crystal & space group & system & functional & remark & highest stable charge [e] & lowest stable charge [e] \\
\hline
GeAsSe & Pnna & I on Se's site & r2SCAN+rVV10 with HSE06 band edges & a further charge may be stable; this method missed its lab check & 1 & -1 \\
AlSb & F-43m & P on Al's site & HSE06 & - & 2 & -1 \\
4H-carborundum & - & manganese substitutional on carbon, on the 2a site with 4 Si neighbours at a mean 1.89 Å & r2SCAN with HSE06 band edges & this method missed its lab check & 2 & -1 \\
trigonal Te & P3121 & interstitial Cl & HSE06 & a lower state may be missing; this method missed its lab check & 1 & -1 \\